Zr5Ru (P4/mmm) | r2SCAN | volume-normalised absorption cross-section of a small spherical particle in water over 400–700 nm: 13 μm²/μm³ | volume-normalised absorption cross-section of a small spherical particle in water over 700–1350 nm: 5.4 μm²/μm³
tetragonal VPdPt2 (No. 123) | r2SCAN | DOS at the Fermi level: 0.98 per eV per atom
monoclinic Ca3Zn2Sn7 (No. 10) | r2SCAN | ħω_p (intraband, unscreened): 3.93 eV | smallest eigenvalue of the unscreened plasma frequency tensor: 2.25 eV | lowest bulk plasmon energy: 12.65 eV | plasmonic quality factor −ε_1/ε_2 at 633 nm: 0.45 | total solar absorptance of an opaque surface: 31 % | fraction of daylight transmitted by a 10-nm-thick film: 22 %
monoclinic Cs3As2 (No. 15) | HSE06 | calculated minimum direct energy gap: 0.29 eV